Computed values

| crystal | symmetry | system | theory | density of states within about 0.4 eV of the Fermi energy [states/eV per atom] |
|---|---|---|---|---|
| G-phase MnAl₁₂ | - | Ni incorporated on the Al sublattice, substitution level 1/24 | DFT-LDA | 0.397 |
| SrIrO₃ | Cmcm | neutral missing Ir atom, 30 atoms per supercell | r2SCAN+rVV10 | 0.659 |